First-principles data

amorphous oxide of In and Zn in the atomic ratio 1:1, In atom (bonded to 6 O; 3.78 Å from the defect) at an O vacancy (charge 0; the missing O was bonded to 1 In and 2 Zn; nearest metals In at 1.2 Å, Zn at 1.8 Å, Zn at 1.8 Å, In at 3.4 Å and Zn at 3.5 Å) by r²SCAN (remark: such values missed their lab check, which had only other elements; a learned potential made the glass) → QCC C_Q for In-115 145 MHz, quadrupolar asymmetry parameter η_Q 0.76
amorphous 3:2:1 indium-gallium-zinc oxide, In atom (bonded to 6 O; 3.63 Å from the defect) at an O vacancy (charge 0; the missing O was bonded to 2 In and 1 Ga; nearest metals In at 1.5 Å, In at 1.8 Å, Ga at 2.2 Å, In at 3.6 Å and Ga at 3.7 Å) by LAK on r2SCAN geometries (remark: such values missed their lab check, which had only other elements; a learned potential made the glass; the structure isn't a minimum in HSE06) → QCC C_Q for In-115 -192 MHz
amorphous 2:3:1 indium-gallium-zinc oxide, In atom (bonded to 5 O; 3.65 Å from the defect) at interstitial H (charge +1; as a hydroxyl; nearest metals Ga at 2.5 Å, In at 2.7 Å, In at 2.9 Å, Zn at 3.1 Å and Ga at 3.1 Å) by r²SCAN (remark: such values missed their lab check, which had only other elements; a learned potential made the glass) → QCC C_Q for In-115 -236 MHz, quadrupolar asymmetry parameter η_Q 0.32
amorphous oxide of In and Ga in the atomic ratio 2:1, In atom (bonded to 6 O; to 5 O without the defect; 3.58 Å from the defect) at an O vacancy (charge +2; the missing O was bonded to 2 In and 1 Ga; nearest metals Ga at 1.9 Å, In at 2.5 Å, In at 2.8 Å, In at 3.2 Å and In at 3.6 Å) by r²SCAN (remark: such values missed their lab check, which had only other elements; a learned potential made the glass; includes a lasting rearrangement of the glass) → QCC C_Q for In-115 -95 MHz, quadrupolar asymmetry parameter η_Q 0.41
amorphous 3:1:1 indium-gallium-zinc oxide, In atom (bonded to 6 O; to 5 O without the defect; 2.80 Å from the defect) at interstitial H (charge -1; as a hydroxyl; nearest metals Ga at 2.5 Å, In at 2.6 Å, In at 2.7 Å, Zn at 2.8 Å and In at 2.8 Å) by LAK on r2SCAN geometries (remark: such values missed their lab check, which had only other elements; a learned potential made the glass; it may ionize in a larger cell; metals trap two of the electrons, and in HSE06 such forms are almost never as stable as charge +1; the sign means little, as η is near 1) → QCC C_Q for In-115 -206 MHz
amorphous oxide of In and Ga in the atomic ratio 3:1, In atom (with a share of the trapped electrons; neighbours O at 2.05, 2.22, 2.23, 2.39 and 2.42 Å; nearest metal In at 2.95 Å; 4.48 Å from the defect) at interstitial H (charge -1; as a hydroxyl; nearest metals Ga at 2.3 Å, In at 2.7 Å, In at 2.8 Å, In at 2.9 Å and In at 3.1 Å) by LAK on r2SCAN geometries (remark: such values missed their lab check, which had only other elements; a learned potential made the glass; metals trap two of the electrons, and in HSE06 such forms are almost never as stable as charge +1; includes a lasting rearrangement of the glass; the sign means little, as η is near 1) → QCC C_Q for In-115 294 MHz, quadrupolar asymmetry parameter η_Q 0.97
amorphous In-Ga-Zn oxide (In:Ga:Zn = 10:1:1), In atom (bonded to 5 O; to 6 O without the defect; 2.37 Å from the defect) at an O vacancy (charge +2; the missing O was bonded to 4 In; nearest metals In at 2.2 Å, In at 2.4 Å, In at 2.7 Å, In at 2.8 Å and In at 3.5 Å) by HSE06 on r2SCAN geometries (remark: such values missed their lab check, which had only other elements; a learned potential made the glass; the sign means little, as η is near 1) → QCC C_Q for In-115 174 MHz
amorphous oxide of In and Zn in the atomic ratio 1:3, In atom (bonded to 5 O; 2.98 Å from the defect) at an O vacancy holding two H (charge +2; as one H on metal and a hydroxyl; the missing O was bonded to 1 In and 3 Zn; nearest metals In at 1.9 Å, Zn at 2.2 Å, Zn at 2.2 Å, Zn at 2.3 Å and In at 3.3 Å) by HSE06 on r2SCAN geometries (remark: such values missed their lab check, which had only other elements; a learned potential made the glass; the sign means little, as η is near 1) → QCC C_Q for In-115 87 MHz